{"compound": "KPd3IrTe5", "space_group": "R3m", "method": "r²SCAN+rVV10", "solar absorptivity of a planar surface [%]": 41, "ratio of the second-largest to the largest principal plasma energy": 1, "average C_abs/V of a small sphere in water (λ = 400–700 nm) [μm² per μm³]": 28.8}
{"compound": "SrMg2 Laves phase", "method": "r²SCAN", "solar absorptivity of a planar surface [%]": 24, "−ε1/ε2 at 633 nm": 2.14, "reflectivity R(λ = 633 nm) [%]": 80, "luminous transmittance in daylight (10 nm film) [%]": 47, "polarization-dependent reflectance difference (633 nm) [points]": 4}
{"compound": "Fe2AlSi", "space_group": "Fm-3m", "method": "r²SCAN", "solar absorptivity of a planar surface [%]": 49, "−ε1/ε2 at 633 nm": 0.00, "reflectivity R(λ = 633 nm) [%]": 46, "polarization-dependent reflectance difference (633 nm) [points]": 0, "ratio of the second-largest to the largest principal plasma energy": 1}
{"compound": "YMgSn", "space_group": "I4/mmm", "method": "r²SCAN", "solar absorptivity of a planar surface [%]": 51, "−ε1/ε2 at 800 nm": 0.00, "reflectivity R(λ = 800 nm) [%]": 46, "luminous transmittance in daylight (10 nm film) [%]": 28, "polarization-dependent reflectance difference (800 nm) [points]": 14, "ratio of the second-largest to the largest principal plasma energy": 1}
{"compound": "Mg2PtGa", "space_group": "P63/mmc", "method": "r²SCAN", "solar absorptivity of a planar surface [%]": 42, "−ε1/ε2 at 800 nm": 0.42, "reflectivity R(λ = 800 nm) [%]": 59, "luminous transmittance in daylight (10 nm film) [%]": 28, "polarization-dependent reflectance difference (800 nm) [points]": 37}
{"compound": "BaZn13", "space_group": "Fm-3c", "method": "r²SCAN", "solar absorptivity of a planar surface [%]": 32, "−ε1/ε2 at 555 nm": 0.31, "reflectivity R(λ = 555 nm) [%]": 67, "luminous transmittance in daylight (10 nm film) [%]": 11, "polarization-dependent reflectance difference (555 nm) [points]": 0, "ratio of the second-largest to the largest principal plasma energy": 1}
{"compound": "Ag2SbTe3", "space_group": "P-3m1", "method": "r²SCAN+rVV10", "solar absorptivity of a planar surface [%]": 39, "−ε1/ε2 at 633 nm": 0.00, "reflectivity R(λ = 633 nm) [%]": 57, "luminous transmittance in daylight (10 nm film) [%]": 12, "polarization-dependent reflectance difference (633 nm) [points]": 15, "imaginary part of the interband dielectric function averaged over 800–2500 nm": 20.5}
{"compound": "LiScAu2", "space_group": "Fm-3m", "method": "r²SCAN", "solar absorptivity of a planar surface [%]": 27, "−ε1/ε2 at 633 nm": 0.99, "reflectivity R(λ = 633 nm) [%]": 63, "luminous transmittance in daylight (10 nm film) [%]": 45, "polarization-dependent reflectance difference (633 nm) [points]": 0, "ratio of the second-largest to the largest principal plasma energy": 1}
{"compound": "Nb3V4Pd", "space_group": "Im-3m", "method": "r²SCAN+rVV10", "solar absorptivity of a planar surface [%]": 33, "−ε1/ε2 at 633 nm": 0.39, "reflectivity R(λ = 633 nm) [%]": 65, "luminous transmittance in daylight (10 nm film) [%]": 19, "polarization-dependent reflectance difference (633 nm) [points]": 2, "imaginary part of the interband dielectric function averaged over 800–2500 nm": 70.2}
{"compound": "Sr2CaPd2", "space_group": "R-3", "method": "r²SCAN", "solar absorptivity of a planar surface [%]": 45, "−ε1/ε2 at 633 nm": 0.43, "reflectivity R(λ = 633 nm) [%]": 54, "luminous transmittance in daylight (10 nm film) [%]": 43, "polarization-dependent reflectance difference (633 nm) [points]": 5, "ratio of the second-largest to the largest principal plasma energy": 0.72}
{"compound": "Hf2HgB2Te", "space_group": "P-3m1", "method": "r²SCAN+rVV10", "solar absorptivity of a planar surface [%]": 43, "−ε1/ε2 at 1064 nm": 0.35, "reflectivity R(λ = 1064 nm) [%]": 64, "luminous transmittance in daylight (10 nm film) [%]": 27, "polarization-dependent reflectance difference (1064 nm) [points]": 31}
{"compound": "TiNbS6", "space_group": "Pm", "method": "r²SCAN", "solar absorptivity of a planar surface [%]": 64, "−ε1/ε2 at 633 nm": 0.00, "reflectivity R(λ = 633 nm) [%]": 25, "luminous transmittance in daylight (10 nm film) [%]": 61}
{"compound": "Pt5AgP", "space_group": "P4/mmm", "method": "r²SCAN", "solar absorptivity of a planar surface [%]": 34, "−ε1/ε2 at 633 nm": 0.43, "reflectivity R(λ = 633 nm) [%]": 67, "luminous transmittance in daylight (10 nm film) [%]": 21, "polarization-dependent reflectance difference (633 nm) [points]": 6, "imaginary part of the interband dielectric function averaged over 800–2500 nm": 39.0}
{"compound": "Ir3Pd3Pt4H2", "space_group": "P-4m2", "method": "r²SCAN", "solar absorptivity of a planar surface [%]": 20, "−ε1/ε2 at 633 nm": 1.05, "reflectivity R(λ = 633 nm) [%]": 77, "luminous transmittance in daylight (10 nm film) [%]": 18, "polarization-dependent reflectance difference (633 nm) [points]": 4, "imaginary part of the interband dielectric function averaged over 800–2500 nm": 82.6}
{"compound": "MnP-type PdSn", "method": "r²SCAN", "solar absorptivity of a planar surface [%]": 38, "−ε1/ε2 at 633 nm": 0.21, "reflectivity R(λ = 633 nm) [%]": 62, "luminous transmittance in daylight (10 nm film) [%]": 20}
{"compound": "Li2PdGe", "space_group": "F-43m", "method": "r²SCAN", "solar absorptivity of a planar surface [%]": 19, "−ε1/ε2 at 633 nm": 5.66, "reflectivity R(λ = 633 nm) [%]": 91, "luminous transmittance in daylight (10 nm film) [%]": 70, "polarization-dependent reflectance difference (633 nm) [points]": 0, "ratio of the second-largest to the largest principal plasma energy": 1}